- NH2/NH-terminated β-Si3N4(0001) with 6.0 NH2 nm⁻² and 6.0 NH nm⁻², C atom (in C5MoO5; bonded to O and Mo; C-O 1.15 Å, C-Mo 1.97 Å) of the adsorbed product of the step Mo(CO)6 → Mo(CO)5* + CO, adsorbed at a surface density of 0.67 × 10¹⁴ per cm²: r2SCAN+rVV10 (remark: the product may have lower forms) height above the adsorbate-free surface's top heavy atom 4.3 Å
- clean C54-TiSi2(001), Cl atom (bonded to Zr, and to Ti of the surface; Cl-Zr 2.77 Å, Cl-surface Ti 2.64 Å; one of 2 alike) of intact adsorbed ZrCl4, adsorbed at a surface density of 0.64 × 10¹⁴ per cm²: r2SCAN+rVV10 (remark: the thin slab distorts; the surface is metastable, as it has a lower form; partly dissociated, with a bond stretched by over 18%) height above the adsorbate-free surface's top heavy atom 2.4 Å
- clean m-HfO2(-111), F atom (bonded to Hf of the surface; F-surface Hf 1.96 Å) of reacted NF3 (split into NO (with O from the slab, with no bond to the surface) and 3 × F (on Hf)), adsorbed at a surface density of 0.76 × 10¹⁴ per cm²: r2SCAN+rVV10 (remark: other products may be lower) height above the adsorbate-free surface's top heavy atom 0.7 Å
- 0.5 ML O(3-fold hollow)/Mo(110)-(2×1), O atom (bonded to C; O-C 1.15 Å; one of 3 alike) of intact adsorbed W(CO)6, adsorbed at a surface density of 0.89 × 10¹⁴ per cm²: r2SCAN+rVV10 (remark: at best metastable, as a reacted form is lower) height above the adsorbate-free surface's top heavy atom 5.1 Å